- rhombohedral lanthanum aluminum oxide, Ar diffusing interstitially, path: the lowest for long-range travel, charge 0: DFT-r2SCAN (remark: rough, as the host's stress is far from linear; a rival form or path lies close; not checked against measurements) pressure derivative of the migration barrier, dE_m/dP 3.8 Å3, slope of migration energy vs. tensile biaxial strain in the (001) plane -127 meV/%, lowest (signed) strain coefficient of the migration energy among orientations, under uniaxial tension along [100] -205 meV/%, largest (most positive) strain coefficient of the migration energy among orientations, under uniaxial tension along [100] 125 meV/%
- theta-aluminium oxide, Ga diffusing interstitially, path: the lowest for long-range travel along one line, charge +3: DFT-r2SCAN (remark: a rival form or path lies close; not checked against measurements) pressure derivative of the migration barrier, dE_m/dP -0.6 Å3, slope of migration energy vs. tensile biaxial strain in the (001) plane -42 meV/%, dE_m/dε (uniaxial stress ∥ [100], tensile ε > 0) 16 meV/%